formula	system	functional	remark	result
C interstitial defect near the interface between SiO2 and the underlying Si3N4	1.3 Å into the amorphous SiO2 from interface 2, bonded to 1 N + 1 O + 1 Si at charge +2, bonded to 1 O + 2 Si at charge -2, Fermi level at the VBM of amorphous Si3N4, against graphite	HSE06	one site in one model; the defect moves or rebonds away from this site; not checked against measurements	formation energy (charge 0) 2.66 eV
ferroelectric orthorhombic hafnium oxide	Sr on the Hf site, net magnetization 1 μB (q = +1), 0 μB (q = 0)	HSE06	the same atoms are lower as another defect; from an extrapolated curve; such values missed their lab check	relaxation energy (charge +1, from the geometry of charge 0) 1.14 eV; Huang Rhys factor (charge +1, from the geometry of charge 0) 33